Simulation summary

Q: What does PBEsol give for CdMgO6Sn2 in Pmn21?
A: The conduction-band effective mass is 0.21 m0.

Q: What does PBE give for Li2O6PTa in P4/m?
A: The conduction-band effective mass is 0.51 m0.

Task: estimate the GFN1-xTB (tight binding) result for Mo3Se8W in Imm2 ((010)-plane biaxial strain: +3.6%).
Answer: conduction-band effective mass 0.93 m0

Q: What does mBJ give for GeHfO6Si in P2?
A: The conduction-band effective mass is 1.33 m0.

Q: What does PBEsol give for O9Pb3SnTi2 in P4mm?
A: The conduction-band effective mass is 0.77 m0.

Task: estimate the PBE+D3(BJ) result for 2H-SSeW ((0001)-plane biaxial strain: -1%).
Answer: conduction-band effective mass 0.44 m0

Q: What does mBJ give for LuScSi2O7 in C2/c (C2 order with 33% unlike pairs) (remark: doubtful)?
A: The conduction-band effective mass is 8.49 m0.

Q: What does AM05 give for B1 AgBr (biaxially strained by +1% in the (111) plane, cell otherwise fixed)?
A: The conduction-band effective mass is 0.20 m0.
Experimentally, unstrained AgBr (Fm-3m) has an electron mass of 0.29 m_e (weighted average over directions).